First-principles data

Tetrakis(dimethylamido)hafnium adsorbed on a full inhibitor layer of 2,2,6,6-tetramethyl-3,5-heptanedione (enol) (bound by Hthd + NH2* → C11H19O2* + NH3; 1.7 per nm²) on a-Si3N4 with an areal density of 4.3 per nm² for NH2 and 4.3 per nm² for NH (1.16 nm² cell, gas at 10 Pa) was studied in transition-state theory on HSE06-D3(BJ)//r2SCAN+rVV10 (remark: not checked against measurements; one patch of a glass that a learned potential made; the slab has a lower form; with estimated vibrations), where its log10 of the equilibrium fractional coverage by the intact molecule at 250 °C, ignoring reactions equals -9.4. Within r2SCAN+rVV10, C2H2-adsorbed hydroxylated m-ZrO2 (-111) surface, 4.5 bridging OH groups/nm² (coverage 0.75 per nm², intact) (remark: not checked against measurements; a bond of the surface opens) is found to have an adsorbate binding energy E_b (more negative = stronger binding) of -0.65 eV. a near-interfacial (V_O + N) defect in the a-Al2O3/bixbyite In2O3(001) heterostructure (0.1 Å into the amorphous Al2O3 from interface 1) was studied in HSE06 (remark: one site in one model; a lower electronic state wasn't relaxed; includes a wider rearrangement of the stack; this method missed its lab check), where its +3/+2 transition level above the VBM of bixbyite In2O3 equals 1.58 eV. Within transition-state theory on r2SCAN+rVV10, tetraisopropoxohafnium adsorbed on a full inhibitor layer of butanethiol (bound by BuSH → C4H9* + S* + ½ H2; 2.7 per nm²), less one molecule per cell, on bare W(110) slab (1.48 nm² cell, gas at 10 Pa) (remark: not checked against measurements; with estimated vibrations) is found to have a log10 of the equilibrium fractional coverage by the intact molecule at 250 °C, ignoring reactions of 0.0. Within RPBE ΔSCF on r2SCAN+rVV10 geometries, a C atom (bonded to 3 H and In, and to Mo of the surface) of intact adsorbed InMe3 on Mo(110) (clean surface) (coverage 0.89 per nm²) (remark: its lab check passed, but had no case like this; partly dissociated, with a bond stretched by over 18%; at best metastable, as a reacted form is lower) is found to have a C 1s core-level binding energy relative to E_F (calibrated against one experimental peak) of 283.20 eV. Cu(111) with 25% of its top-layer atoms replaced by W was studied in r2SCAN+rVV10 (remark: the added element's arrangement is assumed), where its WF equals 4.92 eV. the gas-phase reaction AuCl(NMe3) → AuCl + NMe3 was studied in a collision-limit estimate on ωB97M-V//PBE0-D3(BJ) (remark: not checked against measurements), where its upper limit of log10 k∞ (k∞ in s⁻¹) at 200 °C equals -3.2, its upper limit of log10 k∞ (k∞ in s⁻¹) at 300 °C equals 0.5 and its upper limit of log10 k∞ (k∞ in s⁻¹) at 400 °C equals 3.1. gaseous SnMe(NMe2)2 (name: bis(dimethylamido)(methyl)tin) was studied in ωB97X-D3(BJ), where its Hirshfeld partial charge on tin equals 0.41 e, its methyl ligand Hirshfeld charge q(Me) equals -0.10 e, its q_min (Hirshfeld, one NMe2 ligand) equals -0.16 e, its most positive Hirshfeld partial charge on a single N(CH3)2 ligand equals -0.14 e, its spin population (Hirshfeld) of the tin atom equals 0.52 and its integrated Hirshfeld spin density on the methyl group equals 0.12. The reaction Hf(hfac)2* + F* + Hhfac(g) → Hf(hfac)3* + HF(g) at a top Hf atom (originally bonded to 6 F) on (100) surface of HfF4 (1.52 nm² cell) was studied in rev-vdW-DF2//r2SCAN+rVV10 (remark: not checked against measurements; a state may be metastable; crowded by its periodic images), where its reaction energy ΔE for taking up the ligand equals 0.83 eV. An O atom (bonded to 1 In, 1 Ga and 2 Zn; 3.89 Å from the defect) at interstitial H (charge -1; as H on metal; nearest metals Ga at 1.6 Å, Ga at 3.3 Å, Zn at 3.5 Å, Zn at 3.5 Å and Ga at 3.6 Å) in InGaZnO4 (amorphous, low density, 4.75 g/cm³) was studied in HSE06 on r2SCAN geometries (remark: such values missed their lab check; a learned potential made the glass; usually not the lowest form at this charge; includes a lasting rearrangement of the glass), where its oxygen-17 quadrupolar coupling C_Q equals -2.37 MHz. Zn on In's site in wurtzite InN (P63mc) (charge -1) was studied in r²SCAN, where its Zn off-centering distance d_off equals 0.01 Å. the isolated neutral Co–Cs diatomic system (lowest electronic state found, relative to the separate atoms) was studied in scalar-relativistic ωB97M-V (remark: not checked against measurements), where its interatomic potential energy U(r) at r = 2.2 Å equals 0.488 eV and its interatomic potential energy U(r) at r = 2.4 Å equals -0.189 eV. A C atom (in C5H7O2; bonded to 3 H and C; one of 2 alike) of reacted acetylacetone (enol) (split into C5H7O2 (on Al) and H (on O)) on bare α-Al2O3(0001) (coverage 0.73 per nm²) was studied in PBEsol ΔSCF on r2SCAN+rVV10 geometries (remark: not checked against measurements; other products may be lower), where its C 1s binding energy shift relative to C bonded to 3 H and C in gas-phase Hacac (1.50 Å from its heavy neighbor) equals -0.56 eV. Within LDA, the Ruddlesden–Popper (RP) compound Ca4Hf3O10 (stress-free, space group P21/c, the ideal Ruddlesden-Popper cell's axes a ≤ b) (remark: the same calculation in r2SCAN+rVV10 missed its lab check; the Ruddlesden-Popper cell can't hold tilts that may lower it) is found to have a frequency of the soft mode polarized along a of 178 cm^-1, a soft-mode frequency along the b axis of 178 cm^-1, a frequency of the soft mode polarized along c of 173 cm^-1, a soft-mode fraction of the ionic dielectric constant along a of 0.15, a fraction of the b-axis ionic permittivity due to the soft mode of 0.15 and a relative contribution of the soft mode to the lattice dielectric constant along c of 0.26. A surface S atom (bonded to H and Zn, and to Si of the adsorbate; 0.1 Å below the adsorbate-free surface's top heavy atom) beside the adsorbed product of the step S-H* + SiMe3(NMe2) → S-SiMe3* + HNMe2 on zinc-blende ZnS(110), with one H2S for each top Zn, a third of them split into SH and H (coverage 0.82 per nm²) was studied in r2SCAN ΔSCF on r2SCAN+rVV10 geometries (remark: its lab check passed, but had no case like this; the surface is metastable, as it has a lower form; the product may have lower forms), where its S 2p3/2 core-electron binding energy (CEBE) from the adsorbate-free substrate's vacuum level on a scale anchored to one measured line equals 168.02 eV, its XPS chemical shift of S 2p3/2 from the substrate component equals 1.65 eV, its initial-state component of the S 2p3/2 binding energy shift with respect to the substrate line equals 0.86 eV and its final-state term of ΔE_B(S 2p3/2) relative to the substrate peak equals 0.79 eV. The complex formed by interstitial H and O on the As site (H_i–O_As) in cubic AlAs (charge 0, Cs symmetry, local vibrational mode: the 2nd highest of 10 found about its light atoms, a bend or wag of H across its bonds to Al and Al) was studied in r²SCAN (remark: further local modes may be missing), where its ν_harm equals 751 cm^-1, its ω_harm (64-site cell, 1 k-point) equals 767 cm^-1, its harmonic frequency with the defect's H replaced by D equals 556 cm^-1 and its harmonic LVM frequency with the defect's ¹⁶O replaced by ¹⁸O equals 749 cm^-1.